Calculated properties

- 4H-SiC (P63mc), Cl on C's site next to N on C's site, 4H polytype, charge +1, spin 1/2, on the hexagonal site of C and the hexagonal site of C, about C1 symmetry, nucleus: Si with 4 C at 1.88 to 1.90 Å and 1 Si at 2.64 Å, 2.64 Å from the atom with the most spin: HSE local spin population from Voronoi analysis 0.057 electrons, s-orbital spin population in the atom's PAW sphere 0.002 electrons, p-orbital spin population in the atom's PAW sphere 0.003 electrons, integrated d spin density inside the atomic PAW sphere 0.014 electrons